[r²SCAN] CaMg2Al2N4 [Cm]: elastic modulus c44 = 77.2 GPa, elastic modulus c55 = 104 GPa, elastic modulus c66 = 75.9 GPa, elastic modulus c15 = 15.5 GPa, elastic modulus c25 = -16.7 GPa, elastic modulus c35 = -24.2 GPa
[r2SCAN+rVV10] yttrium nitrate [P21/c, monoclinic]: elastic modulus c11 = 50.2 GPa, elastic modulus c12 = 18.9 GPa, elastic modulus c13 = 13.9 GPa, elastic modulus c22 = 95.5 GPa, elastic modulus c23 = 6.7 GPa, elastic modulus c33 = 45.8 GPa
[r²SCAN] BaRuTaO6 [P312]: elastic modulus c11 = 203 GPa, elastic modulus c12 = 105 GPa, elastic modulus c13 = 59.1 GPa, elastic modulus c33 = 106 GPa, elastic modulus c44 = 33.1 GPa, elastic modulus c15 = 16.1 GPa
[r²SCAN] LiHC2O2 [P-1, triclinic]: elastic modulus c45 = -2.9 GPa, elastic modulus c46 = 7.0 GPa, elastic modulus c56 = 1.6 GPa
[r²SCAN] Mg5NbRh6 [Cmmm, orthorhombic]: elastic modulus c11 = 245 GPa, elastic modulus c12 = 86.3 GPa, elastic modulus c13 = 99.5 GPa, elastic modulus c22 = 242 GPa, elastic modulus c23 = 98.1 GPa, elastic modulus c33 = 220 GPa
[r²SCAN] Zr2AgAu [Pmma, orthorhombic]: elastic modulus c11 = 212 GPa, elastic modulus c12 = 65.0 GPa, elastic modulus c13 = 104 GPa, elastic modulus c22 = 211 GPa, elastic modulus c23 = 104 GPa, elastic modulus c33 = 177 GPa
[r²SCAN] Ag2Ir3O8 [C2/m, monoclinic]: elastic modulus c44 = 57.3 GPa, elastic modulus c55 = 23.6 GPa, elastic modulus c66 = 6.0 GPa, elastic modulus c15 = 16.2 GPa, elastic modulus c25 = 5.4 GPa, elastic modulus c35 = -14.1 GPa
[r2SCAN+rVV10] BaYBi [I4/mmm, tetragonal]: elastic modulus c11 = 60.3 GPa, elastic modulus c12 = 27.0 GPa, elastic modulus c13 = 20.8 GPa, elastic modulus c33 = 75.0 GPa, elastic modulus c44 = 12.4 GPa, elastic modulus c66 = 32.6 GPa
[r²SCAN] RbCuNb3Cl9 [P-1, triclinic]: elastic modulus c11 = 48.9 GPa, elastic modulus c12 = 14.9 GPa, elastic modulus c13 = 15.1 GPa, elastic modulus c22 = 40.2 GPa, elastic modulus c23 = 15.1 GPa, elastic modulus c33 = 46.5 GPa
[r²SCAN] IrPdCuSn [F-43m, cubic] (remark: elastically unstable): elastic modulus c11 = 144 GPa, elastic modulus c12 = 219 GPa, elastic modulus c44 = 91.1 GPa
[r²SCAN] MnV2Se2S2 [C2/m, monoclinic]: elastic modulus c44 = 52.4 GPa, elastic modulus c55 = 45.4 GPa, elastic modulus c66 = 23.7 GPa, elastic modulus c15 = -10.9 GPa, elastic modulus c25 = 1.7 GPa, elastic modulus c35 = -5.8 GPa
[r²SCAN] Ta3FeN [Cmcm, orthorhombic]: elastic modulus c44 = 115 GPa, elastic modulus c55 = 148 GPa, elastic modulus c66 = 163 GPa
[r²SCAN] Hf2MoZn [P4/mmm, tetragonal]: elastic modulus c11 = 215 GPa, elastic modulus c12 = 114 GPa, elastic modulus c13 = 92.2 GPa, elastic modulus c33 = 170 GPa, elastic modulus c44 = 47.0 GPa, elastic modulus c66 = 68.1 GPa
[r²SCAN] CaLaO2(O2) [Cm, monoclinic]: elastic modulus c46 = 1.2 GPa
[r²SCAN] ScNi2B4 [Immm, orthorhombic]: elastic modulus c44 = 148 GPa, elastic modulus c55 = 128 GPa, elastic modulus c66 = 126 GPa
[r²SCAN] SrCa2Ni9 [R-3m, rhombohedral]: elastic modulus c11 = 170 GPa, elastic modulus c12 = 82.8 GPa, elastic modulus c13 = 71.8 GPa, elastic modulus c33 = 205 GPa, elastic modulus c44 = 54.5 GPa, elastic modulus c14 = 10.5 GPa
[r²SCAN] Cu2Sb-type manganese aluminum germanide: elastic modulus c11 = 175 GPa, elastic modulus c12 = 78.9 GPa, elastic modulus c13 = 57.8 GPa, elastic modulus c33 = 260 GPa, elastic modulus c44 = 66.9 GPa, elastic modulus c66 = 99.8 GPa
[r²SCAN] Mg5RhPt6 [Immm, orthorhombic]: elastic modulus c44 = 85.9 GPa, elastic modulus c55 = 108 GPa, elastic modulus c66 = 88.8 GPa
[r²SCAN] CaCu3Al2 [P6/mmm, hexagonal]: elastic modulus c11 = 141 GPa, elastic modulus c12 = 59.0 GPa, elastic modulus c13 = 62.0 GPa, elastic modulus c33 = 194 GPa, elastic modulus c44 = 65.5 GPa
[r²SCAN] Zr13S24 [P-1, triclinic]: elastic modulus c45 = -4.8 GPa, elastic modulus c46 = 2.9 GPa, elastic modulus c56 = 0.2 GPa
[r²SCAN] ordered Hf0.5Zr0.5AuGa [P-6m2, hexagonal]: elastic modulus c11 = 258 GPa, elastic modulus c12 = 131 GPa, elastic modulus c13 = 83.3 GPa, elastic modulus c33 = 195 GPa, elastic modulus c44 = 83.1 GPa
[r2SCAN+rVV10] Mg(ClO3)2·2H2O [P21/c, monoclinic]: elastic modulus c46 = -3.9 GPa
[r2SCAN+U] Bi17W3O33 [P1]: elastic modulus c24 = -2.1 GPa, elastic modulus c25 = 9.7 GPa, elastic modulus c26 = -0.7 GPa, elastic modulus c34 = -2.7 GPa, elastic modulus c35 = 1.9 GPa, elastic modulus c36 = 1.0 GPa
[r²SCAN] GdMgAu [P-62m, hexagonal]: elastic modulus c11 = 98.6 GPa, elastic modulus c12 = 52.3 GPa, elastic modulus c13 = 68.1 GPa, elastic modulus c33 = 87.2 GPa, elastic modulus c44 = 36.1 GPa